With GGA-PBE, we obtain for Cd2SSe (space group P3m1) (+1.5% biaxial strain in the (11-20) plane) (remark: without LO-TO splitting) a highest-frequency Γ mode without LO–TO splitting of 240 1/cm. With WC, we obtain for HgBe2SeTe2 (space group I-4m2) (remark: doubtful; without LO-TO splitting) a highest-frequency Γ mode without LO–TO splitting of 541 1/cm.